DFT results

## hydroxylated anatase TiO2(001) with 4.7×10¹⁴ cm⁻² terminal OH groups, reaction O-H* + ZrCp(NMe2)3 → O-Zr(C5H5)(NMe2)2* + HNMe2 (first ligand exchange), surface supercell of 1.28 nm²
r2SCAN+rVV10 results
length of the new Zr-O bond in the product: 2.17 Å

## hydroxylated m-ZrO2(-111) slab carrying 4.5 bridging OH groups per square nanometre, reaction O-Zr(OtBu)3* + H2O → O-Zr(OH)(OtBu)2* + tBuOH (co-reactant's ligand exchange; following O-H* + Zr(OtBu)4 → O-Zr(OtBu)3* + tBuOH; the grafted Zr is bonded to two O of the surface), simulation cell of area 1.33 nm²
r2SCAN+rVV10 results
length of the new Zr-O bond in the product: 2.09 Å

## hydroxylated α-Al2O3(0001) slab carrying 5.1 terminal OH and 5.1 bridging OH groups per square nanometre, reaction O-H* + ZrCl4 → O-ZrCl3* + HCl (first ligand exchange), simulation cell of area 1.37 nm²
r2SCAN+rVV10 results
length of the new Zr-O bond in the product: 1.89 Å